Calculated properties

Compound, System, Functional, Remark, ⁶⁷Zn quadrupolar coupling constant C_Q [MHz]
low-density a-InGaZnO₄ (ρ = 5.53 g/cm³), "Zn atom (bonded to 4 O; 2.74 Å from the defect) at interstitial H (charge -1; as a hydroxyl; nearest metals Ga at 2.3 Å, Zn at 2.4 Å, Zn at 2.7 Å, Ga at 2.8 Å and In at 2.9 Å)", HSE06 on r2SCAN geometries, "such values missed their lab check; a learned potential made the glass; metals trap two of the electrons, and in HSE06 such forms are almost never as stable as charge +1; the sign means little, as η is near 1", -14.4